DFT results

When ordered Mo0.5W0.5O3 (P4mm) is calculated with DFT-PBEsol (remark: doubtful: the cell and its end members may not have kept one structure), the mixing enthalpy with respect to P4/nmm WO3 and P4/nmm MoO3 is 3.835 meV atom⁻¹.